DFT results

| formula | space group | system | method | result | measured |
|---|---|---|---|---|---|
| CdS | P42/mnm | (100) surface, 10.6 Å film | HSE06 | calculated minimum vertical band gap 2.490 eV | bulk CdS (greenockite, P63mc): band gap 2.4 eV |
| orthorhombic MgZn4Se4Te | Imm2, No. 44 | (0 1 0) facet, 8.2 Å thick film | HSE06 | calculated minimum vertical band gap 2.580 eV | - |
| BaCaCdPAs | Cmc21 | - | HSE12s | calculated minimum vertical band gap 1.583 eV | - |
| GaAlSe3 | Cmc21 | sheet, 3 layers | GW (G₀W₀@r2SCAN) | calculated minimum vertical band gap 3.252 eV | - |
| monoclinic RbInP | C2/m, No. 12 | (0 1 0) facet, 4.2 Å thick film | PBEsol | calculated minimum vertical band gap 0.389 eV | - |
| tetragonal TlAlPo2 | I4/mcm, No. 140 | (1 0 1) facet, 10.7 Å thick film | LDA | calculated minimum vertical band gap 0.986 eV | - |
| monoclinic W3Mo2S7Se3 | Cm, No. 8 | - | HSE06+D3(BJ) | calculated minimum vertical band gap 1.980 eV; orientationally averaged effective hole mass (harmonic average) 0.670 m0 | - |
| tetragonal Na3BrI2 | I4/mmm, No. 139 | (1 1 0) facet, 9.4 Å thick film | r²SCAN | calculated minimum vertical band gap 4.686 eV | - |
| cubic calcium hexafluorotitanate | Fm-3m, No. 225 | (0 0 1) facet, 4.1 Å thick film | HISS | calculated minimum vertical band gap 7.951 eV | - |
| KTlCl4 | I41/a | - | HSE12s | calculated minimum vertical band gap 4.001 eV | - |
| orthorhombic GaAl2As2Sb | Imm2, No. 44 | (0 1 0) facet, 12.4 Å thick film | r²SCAN | calculated minimum vertical band gap 1.526 eV | - |
| BaAs2Te2Se6 | P-1 | (110) surface, 8.6 Å film | HSEsol | calculated minimum vertical band gap 1.772 eV | - |